lanthanum nickel arsenide LaNi3As2 (C2/m) by r2SCAN -> lightness in the CIE L*a*b* color space 75, colour parameter a* -1, b* value 4, metric chroma C*ab 5
LaPtSn2 intermetallic (Cmcm) by r2SCAN -> lightness in the CIE L*a*b* color space 75, colour parameter a* -2, b* value -1, metric chroma C*ab 2
GeTeSe (P21/m) by r2SCAN+rVV10 -> lightness in the CIE L*a*b* color space 74, colour parameter a* 3, b* value 4, metric chroma C*ab 5
TiRhZn2 intermetallic (Pmmn) by r2SCAN -> lightness in the CIE L*a*b* color space 78, colour parameter a* 1, b* value 2, metric chroma C*ab 2
lanthanum platinum silicide La3Pt4Si2 (C2/m) by r2SCAN -> lightness in the CIE L*a*b* color space 74, colour parameter a* 6, b* value 10, metric chroma C*ab 12
strontium palladium antimonide Sr2PdSb2 (C2/m) by r2SCAN+rVV10 -> lightness in the CIE L*a*b* color space 69, colour parameter a* 4, b* value -1, metric chroma C*ab 4
ZrPtIn2 intermetallic (Cmcm) by r2SCAN -> lightness in the CIE L*a*b* color space 80, colour parameter a* -3, b* value 6, metric chroma C*ab 6
Ni3Co3Te8 (R-3m) by r2SCAN -> lightness in the CIE L*a*b* color space 77, colour parameter a* 0.00, b* value 1, metric chroma C*ab 1
HfNiBC (P4/nmm) by r2SCAN -> lightness in the CIE L*a*b* color space 75, colour parameter a* 4, b* value 3, metric chroma C*ab 5
Ca2RuO4 (dicalcium ruthenate) (I4/mmm) by r2SCAN -> lightness in the CIE L*a*b* color space 49, colour parameter a* -10, b* value -4, metric chroma C*ab 11
TiNbAl2 intermetallic (I-4m2) by r2SCAN -> lightness in the CIE L*a*b* color space 78, colour parameter a* 0.00, b* value -2, metric chroma C*ab 2
ZrTiMoRh (P4mm) by r2SCAN -> lightness in the CIE L*a*b* color space 81, colour parameter a* -2, b* value 6, metric chroma C*ab 6
SrLa2Pt9 intermetallic (R-3m) by r2SCAN -> lightness in the CIE L*a*b* color space 80, colour parameter a* 0.00, b* value 5, metric chroma C*ab 5
iron platinum germanide Fe2PtGe (P4/mmm) by r2SCAN -> lightness in the CIE L*a*b* color space 75, colour parameter a* 3, b* value 2, metric chroma C*ab 4
Sc2CuAuC (P4/mmm) by r2SCAN -> lightness in the CIE L*a*b* color space 76, colour parameter a* -3, b* value 2, metric chroma C*ab 4
Sr4Zn2Ga (R-3m) by r2SCAN -> lightness in the CIE L*a*b* color space 83, colour parameter a* -1, b* value 3, metric chroma C*ab 3
InGaSn3 intermetallic (P21/m) by r2SCAN -> lightness in the CIE L*a*b* color space 92, colour parameter a* 0.00, b* value 0.00, metric chroma C*ab 0.00
Y12Cu6In (Im-3) by r2SCAN -> lightness in the CIE L*a*b* color space 78, colour parameter a* 1, b* value 2, metric chroma C*ab 2
La5SnSb4 (I4/m) by r2SCAN+rVV10 -> lightness in the CIE L*a*b* color space 64, colour parameter a* 1, b* value -3, metric chroma C*ab 3
AcRePO (P4/nmm) by r2SCAN -> lightness in the CIE L*a*b* color space 68, colour parameter a* -23, b* value 13, metric chroma C*ab 27
Ca2RuZn2 (Immm) by r2SCAN -> lightness in the CIE L*a*b* color space 79, colour parameter a* 0.00, b* value -2, metric chroma C*ab 2
Ba2MgPtAu intermetallic (P4/nmm) by r2SCAN -> lightness in the CIE L*a*b* color space 73, colour parameter a* -4, b* value 3, metric chroma C*ab 5
Y6RuIr5 intermetallic (Immm) by r2SCAN -> lightness in the CIE L*a*b* color space 77, colour parameter a* 7, b* value 23, metric chroma C*ab 24
magnesium rhodium silicide MgRh2Si (P4/mmm) by r2SCAN -> lightness in the CIE L*a*b* color space 76, colour parameter a* 2, b* value 3, metric chroma C*ab 4